First-principles data

Zr2HfSe6 (P-31c); SG4 (remark: doubtful: it includes the strain energy of another functional's geometry); ΔE relative to the P-31m ordered structure (67% unlike pairs): 0.001 meV/atom
TiSn2O6 (P-31m), P-31m order with 33% unlike pairs; DFT (PBEsol) (remark: doubtful: a label or description may not fit the structure that was computed); ΔE relative to the P-31m ordered structure (67% unlike pairs): -60.45 meV/atom